Calculated properties

| compound | space group | system | method | largest long-lived d-shell local moment in the paramagnetic state [μB] | maximum short-time (τ = 0) d-shell moment [μB] | ratio of the quasiparticle effective mass to the band mass |
|---|---|---|---|---|---|---|
| hexagonal chromium titanium aluminum carbide (TiCr2AlC2) | P6_3/mmc | P = 20 GPa | PBEsol+DMFT | 0.367 | 1.902 | 1.353 |